DFT results

compound & space group & functional & result \\
\hline
La2O2(O2) & Immm & r²SCAN shifted to the HSE06 gap & refractive index along the a axis at 589 nm 1.96; n$_{b}$(589 nm) 1.95; RI at 589 nm (along c) 1.92 \\
ZrSnSeS3 & Pmn21 & r²SCAN+rVV10 shifted to the HSE06 gap & refractive index along the a axis at 589 nm 3.62; n$_{b}$(589 nm) 3.51; RI at 589 nm (along c) 2.85 \\
Na$_{2}$MoF$_{6}$ & #136 & r²SCAN+U shifted to the HSE06 gap & n$_{o}$(589 nm) 1.50; RI at 589 nm (along c) 1.52 \\
C$_{12}$H$_{8}$Cl$_{2}$N$_{2}$O$_{2}$Os & #7 & r²SCAN+rVV10 shifted to the HSE06 gap & refractive index (589 nm, 3° from c) 1.83; refractive index at 589 nm for light polarized almost perpendicular to the bc plane 2.04; n$_{b}$(589 nm) 2.07 \\
NaAt·2H$_{2}$O & #2 & r²SCAN shifted to the HSE06 gap with spin–orbit coupling & RI at 589 nm (vibration direction 14° from b) 1.77; refractive index at 589 nm for light polarized at 12° to a 1.80; 589 nm index of refraction with vibration direction nearly normal to (001) 1.82 \\
PoSeS & #11 & r²SCAN+rVV10 shifted to the HSE06 gap & refractive index along the a axis at 589 nm 4.55; RI at 589 nm (along c) 5.84; n$_{b}$(589 nm) 5.98 \\
Ni$_{2}$MnBr$_{6}$ & #12 & r²SCAN+U+rVV10 shifted to the HSE06 gap & refractive index at 589 nm for light polarized at 28° to a 2.04; n$_{b}$(589 nm) 2.13; refractive index (589 nm, 44° from c) 2.13 \\
Ca$_{2}$NiPoO$_{6}$ & #14 & r²SCAN+U shifted to the HSE06 gap & refractive index (589 nm, 28° from c) 2.41; refractive index at 589 nm for light polarized at 61° to a 2.42; RI at 589 nm (vibration direction 31° from b) 2.44 \\
Na$_{2}$CaPbF$_{6}$ & #146 & r²SCAN shifted to the HSE06 gap with spin–orbit coupling & n$_{o}$(589 nm) 1.57; RI at 589 nm (along c) 1.56 \\
Rb2Y2HfS6 & C2/m & r²SCAN+rVV10 shifted to the HSE06 gap & refractive index along c* at a wavelength of 589 nm 2.19; refractive index along the a axis at 589 nm 2.36; n$_{b}$(589 nm) 2.37 \\
Cs3CuBr5 & Ibam & r²SCAN+rVV10 shifted to the HSE06 gap & refractive index along the a axis at 589 nm 1.53; n$_{b}$(589 nm) 1.77; RI at 589 nm (along c) 1.69 \\
InTi$_{2}$Br$_{8}$ & #12 & r²SCAN+U+rVV10 shifted to the HSE06 gap & refractive index at 589 nm for light polarized at 33° to a 1.03; n$_{b}$(589 nm) 1.99; refractive index (589 nm, 39° from c) 2.30 \\
UBa₃NaS₆ & R-3c & r²SCAN+rVV10 shifted to the HSE06 gap & n$_{o}$(589 nm) 2.35; RI at 589 nm (along c) 2.32 \\
Tl2BiPuS4 & P2/m & r²SCAN+rVV10 shifted to the HSE06 gap & refractive index (589 nm, 12° from c) 3.25; refractive index at 589 nm for light polarized at 30° to a 3.32; n$_{b}$(589 nm) 3.34 \\
Pu3SeBr7 & P3m1 & r²SCAN+rVV10 shifted to the HSE06 gap & n$_{o}$(589 nm) 2.05; RI at 589 nm (along c) 1.86 \\
PbB$_{2}$O$_{3}$F$_{2}$ & #157 & r²SCAN shifted to the HSE06 gap with spin–orbit coupling & n$_{o}$(589 nm) 1.83; RI at 589 nm (along c) 1.85 \\